DFT results

Within DFT-PBE, Fe7Co6Ni (space group P2/m) is found to have an enthalpy of formation of 0.0 eV atom⁻¹.
pyrite platinum diphosphide was studied in DFT-PBE (remark: without LO-TO splitting), where its maximum zone-center phonon frequency (no LO-TO splitting) equals 491 cm⁻¹.
Within EAM (force field), NiCoW2 (space group Fm-3m) (at 6 GPa) is found to have a cell volume per atom of 13 Å3/atom.
NiSr2Ge2O7 (space group P21212) was studied in DFT-r2SCAN, where its net magnetization equals 0.2 μ_B/atom.
An ultrathin sheet of ScGeBiSe4 was studied in DFT-PBEsol, where its calculated energy band gap equals 1.0 eV.
layered perovskite Ti3La2Na2O10 (+3% isotropic strain within the (001) plane) was studied in DFT-PBEsol (remark: doubtful), where its directional harmonic mean hole mass ⟨1/mh*⟩⁻¹ equals 1.645 m₀.
Ge3SeTe2 (space group C2/m) was studied in PET-OMat-S (machine-learned potential), where its cell volume per atom equals 26 Å3/atom.
Within DFT-r2SCAN, AlInO3 (space group R3c) is found to have an electron band mass of 0.31 m₀.